First-principles data

monoclinic Sc5TiGa6 (C2/m, no. 12) by DFT-r2SCAN -> Sc 3d PDOS per atom integrated over occupied states 1.9, centre of gravity of the occupied Sc 3d states with respect to the Fermi energy -1.80 eV, Ti 3d PDOS per atom integrated over occupied states 2.9, centre of gravity of the occupied Ti 3d states with respect to the Fermi energy -1.50 eV, Ga 4s PDOS per atom integrated over occupied states 1.2, centre of gravity of the occupied Ga 4s states with respect to the Fermi energy -6.62 eV
tetragonal ScTiIr2 (P4/mmm, no. 123) by DFT-r2SCAN -> Sc 3d PDOS per atom integrated over occupied states 1.9, centre of gravity of the occupied Sc 3d states with respect to the Fermi energy -2.93 eV, Ti 3d PDOS per atom integrated over occupied states 2.8, centre of gravity of the occupied Ti 3d states with respect to the Fermi energy -3.39 eV, Ir 5d PDOS per atom integrated over occupied states 8.0, centre of gravity of the occupied Ir 5d states with respect to the Fermi energy -3.51 eV
monoclinic Pb2AuNpO8 (C2/m, no. 12) by DFT-r2SCAN -> Np 6d PDOS per atom integrated over occupied states 1.6, centre of gravity of the occupied Np 6d states with respect to the Fermi energy -4.43 eV, Np 5f PDOS per atom integrated over occupied states 3.7, centre of gravity of the occupied Np 5f states with respect to the Fermi energy -2.23 eV, O 2p PDOS per atom integrated over occupied states 4.7, centre of gravity of the occupied O 2p states with respect to the Fermi energy -3.45 eV
tetragonal Mn6FeCo (P4/mmm, no. 123) by DFT-r2SCAN -> Mn 3d PDOS per atom integrated over occupied states 5.7, centre of gravity of the occupied Mn 3d states with respect to the Fermi energy -3.21 eV, Fe 3d PDOS per atom integrated over occupied states 7.0, centre of gravity of the occupied Fe 3d states with respect to the Fermi energy -1.51 eV, Co 3d PDOS per atom integrated over occupied states 7.9, centre of gravity of the occupied Co 3d states with respect to the Fermi energy -2.27 eV
orthorhombic NbMoSi (Pnma, no. 62) by DFT-r2SCAN -> Nb 4d PDOS per atom integrated over occupied states 4.3, centre of gravity of the occupied Nb 4d states with respect to the Fermi energy -2.75 eV, Mo 4d PDOS per atom integrated over occupied states 5.4, centre of gravity of the occupied Mo 4d states with respect to the Fermi energy -2.97 eV, Si 3p PDOS per atom integrated over occupied states 2.8, centre of gravity of the occupied Si 3p states with respect to the Fermi energy -4.01 eV
cubic MgPtAuZn (F-43m, no. 216) by DFT-r2SCAN -> Pt 5d PDOS per atom integrated over occupied states 9.4, centre of gravity of the occupied Pt 5d states with respect to the Fermi energy -3.18 eV, Au 5d PDOS per atom integrated over occupied states 9.8, centre of gravity of the occupied Au 5d states with respect to the Fermi energy -5.18 eV, Zn 3d PDOS per atom integrated over occupied states 10, centre of gravity of the occupied Zn 3d states with respect to the Fermi energy -7.60 eV
orthorhombic Y5Sn2Sb2 (Cmce, no. 64) by r2SCAN+rVV10 -> Sb 5s PDOS per atom integrated over occupied states 1.5, centre of gravity of the occupied Sb 5s states with respect to the Fermi energy -9.74 eV, Sb 5p PDOS per atom integrated over occupied states 3.9, centre of gravity of the occupied Sb 5p states with respect to the Fermi energy -2.91 eV
norsethite BaMg(CO3)2 (R-3c, no. 167) by DFT-r2SCAN -> Ba 5p PDOS per atom integrated over occupied states 6.0, normalized first moment of the occupied Ba 5p projected density of states about the VBM -10.80 eV, C 2p PDOS per atom integrated over occupied states 1.4, normalized first moment of the occupied C 2p projected density of states about the VBM -6.15 eV, O 2p PDOS per atom integrated over occupied states 4.9, normalized first moment of the occupied O 2p projected density of states about the VBM -3.32 eV